Simulation summary

crystal, symmetry, method, remark, effective mass of electrons [mₑ]
K3Cu3Sb2, R-3m, PBEsol, doubtful, 0.38
MgSiO3, R32, TASK, -, 0.43
Ba4SrAu2O8, I4/mmm, PBEsol, -, 0.62
InGaAlAs3, Imm2, PBEsol, -, 0.04
Zn3WN4, I-42m, PBEsol, -, 0.65
LiZn2ScSe4, I-42m, r²SCAN, -, 0.61
Ba2Ta2O7, C2/m, PBEsol, doubtful, 1.74
Na2Li2Zn2Se3S, Cm, r²SCAN, -, 0.19